Computed values

Within ωB97M-V//ωB97X-D3(BJ), the gas-phase dissociation CrOCl⁺ → CrO + Cl⁺ (remark: not checked against measurements; a ground state's spin is unsure) is found to have a 0 K dissociation energy of 8.05 eV.
Within ωB97M-V//ωB97X-D3(BJ), the gas-phase dissociation AlHCl⁻ → AlCl + H⁻ (remark: not checked against measurements) is found to have a 0 K dissociation energy of 2.22 eV.
Within ωB97M-V//ωB97X-D3(BJ), the reaction InF(NH2)⁺(g) → In(NH2)(g) + F⁺(g) (remark: not checked against measurements) is found to have a 0 K dissociation energy of 12.82 eV.
Within ωB97M-V//ωB97X-D3(BJ), the gas-phase dissociation ZnMe(StBu)⁻ → ZnMe⁻ + StBu (remark: not checked against measurements) is found to have a 0 K dissociation energy of 2.69 eV.
the reaction IrH(PF3)4⁺(g) → Ir(PF3)4⁺(g) + H(g) was studied in ωB97M-V//ωB97X-D3(BJ) (remark: not checked against measurements), where its 0 K dissociation energy equals 2.35 eV.
Within ωB97M-V//ωB97X-D3(BJ), the gas-phase dissociation Ga(allyl)Me⁺ → GaMe + allyl⁺ (remark: not checked against measurements) is found to have a 0 K dissociation energy of 2.85 eV.
Within ωB97M-V//ωB97X-D3(BJ), the reaction Si(CF3)Cl2⁺(g) → SiCl2⁺(g) + CF3(g) (remark: not checked against measurements) is found to have a 0 K dissociation energy of 3.11 eV.
Within ωB97M-V//ωB97X-D3(BJ), the ReOF3⁻ + O dissociation channel of isolated ReO2F3⁻ (remark: not checked against measurements; far from the other functionals) is found to have a 0 K dissociation energy of 5.59 eV.
Within ωB97M-V//ωB97X-D3(BJ), gas-phase bond cleavage in SnH3I⁻ yielding SnH2I + H⁻ (remark: not checked against measurements) is found to have a 0 K dissociation energy of 3.24 eV.
the gas-phase dissociation GaH3(PMe3)⁺ (in loosely held pieces) → GaH3⁺ (as loosely held pieces) + PMe3 was studied in ωB97M-V//ωB97X-D3(BJ) (remark: not checked against measurements), where its 0 K dissociation energy equals 3.66 eV.
Within ωB97M-V//ωB97X-D3(BJ), the gas-phase dissociation AlMe2Et⁻ → AlMeEt + CH3⁻ (remark: not checked against measurements; the ion is at best metastable) is found to have a 0 K dissociation energy of 3.40 eV.
the gas-phase dissociation W(CO)4(CNMe)⁻ → W(CO)3(CNMe)⁻ + CO (CNMe: methyl isocyanide) was studied in ωB97M-V//ωB97X-D3(BJ) (remark: not checked against measurements), where its 0 K dissociation energy equals 1.97 eV.
the gas-phase dissociation AlH3(SMe2)⁺ → AlH2(SMe2) + H⁺ was studied in ωB97M-V//ωB97X-D3(BJ) (remark: not checked against measurements), where its 0 K dissociation energy equals 8.36 eV.
the gas-phase dissociation RhCp(NH3)⁺ → Rh(NH3) + Cp⁺ was studied in ωB97M-V//ωB97X-D3(BJ) (remark: not checked against measurements), where its 0 K dissociation energy equals 5.87 eV.
Within ωB97M-V//ωB97X-D3(BJ), the gas-phase dissociation BBr3(OMe2)⁺ → BBr3⁺ + Me2O (remark: not checked against measurements) is found to have a 0 K dissociation energy of 1.95 eV.
the reaction SiCl2(SH)⁺(g) → SiCl(SH)(g) + Cl⁺(g) was studied in ωB97M-V//ωB97X-D3(BJ) (remark: not checked against measurements), where its 0 K dissociation energy equals 8.40 eV.
the SiS⁻ + S dissociation channel of isolated SiS2⁻ was studied in ωB97M-V//ωB97X-D3(BJ) (remark: not checked against measurements), where its 0 K dissociation energy equals 4.73 eV.
the gas-phase reaction Te(NCO)2⁻ → Te(NCO)⁻ + NCO was studied in ωB97M-V//ωB97X-D3(BJ) (remark: not checked against measurements), where its 0 K dissociation energy equals 2.64 eV.
the dissociation of Ru(CO)(NH3)⁺ into Ru(CO) and NH3⁺ in the gas phase was studied in ωB97M-V//ωB97X-D3(BJ) (remark: not checked against measurements; a ground state's spin is unsure), where its 0 K dissociation energy equals 4.81 eV.
Within ωB97M-V//ωB97X-D3(BJ), the gas-phase reaction RuF2(CO)⁻ → RuF2⁻ + CO (remark: not checked against measurements) is found to have a 0 K dissociation energy of 1.59 eV.
Within ωB97M-V//ωB97X-D3(BJ), the gas-phase dissociation of the loosely bound CHF2CF2CHF2⁻ complex into CHF2CF2CF2⁻ and H (parent molecule: 1,1,2,2,3,3-hexafluoropropane) (remark: not checked against measurements; the ion is at best metastable) is found to have a 0 K dissociation energy of 2.32 eV.
Within ωB97M-V//ωB97X-D3(BJ), the gas-phase dissociation Ru(PhEt)(C4H6)⁺ → Ru(C4H6)⁺ + PhEt (PhEt: ethylbenzene, ligand: butadiene) (remark: not checked against measurements) is found to have a 0 K dissociation energy of 3.24 eV.
Within ωB97M-V//ωB97X-D3(BJ), the gas-phase dissociation S(OH)(OEt)⁻ (rearranged) → S(OEt)⁻ + OH (remark: not checked against measurements) is found to have a 0 K dissociation energy of 2.63 eV.
Within ωB97M-V//ωB97X-D3(BJ), the gas-phase dissociation SiMe3(CH2tBu)⁺ → SiMe3 + CH2tBu⁺ (rearranged) (remark: not checked against measurements) is found to have a 0 K dissociation energy of 1.52 eV.
the PH⁻ + Cl dissociation channel of isolated PHCl⁻ was studied in ωB97M-V//ωB97X-D3(BJ) (remark: not checked against measurements), where its 0 K dissociation energy equals 3.85 eV.
Within ωB97M-V//ωB97X-D3(BJ), the reaction AsClBr2⁺(g) → AsClBr(g) + Br⁺(g) (remark: not checked against measurements) is found to have a 0 K dissociation energy of 4.23 eV.
Within ωB97M-V//ωB97X-D3(BJ), the gas-phase dissociation Se(OH)(OiPr)⁻ → Se(OiPr)⁻ + OH (remark: not checked against measurements) is found to have a 0 K dissociation energy of 1.75 eV.
Within ωB97M-V//ωB97X-D3(BJ), the gas-phase dissociation OEt⁻ → C2H5 + O⁻ (parent molecule: ethoxyl radical) (remark: not checked against measurements) is found to have a 0 K dissociation energy of 4.11 eV.
the gas-phase dissociation InH2Me⁻ → InH2⁻ + CH3 was studied in ωB97M-V//ωB97X-D3(BJ) (remark: not checked against measurements), where its 0 K dissociation energy equals 1.77 eV.
Within ωB97M-V//ωB97X-D3(BJ), the gas-phase dissociation Ir(hfac)(CO)⁻ → Ir(CO) + hfac⁻ (hfac: hexafluoroacetylacetonato) (remark: not checked against measurements) is found to have a 0 K dissociation energy of 2.10 eV.
Within ωB97M-V//ωB97X-D3(BJ), the gas-phase dissociation Hf(EtCp)(NMe2)⁺ (rearranged) → Hf(EtCp)⁺ + NMe2 (remark: not checked against measurements; a ground state's spin is unsure; spin-contaminated) is found to have a 0 K dissociation energy of 4.50 eV.
Within ωB97M-V//ωB97X-D3(BJ), the gas-phase reaction Pb(OH)4⁻ → Pb(OH)3⁻ + OH (remark: not checked against measurements) is found to have a 0 K dissociation energy of 1.02 eV.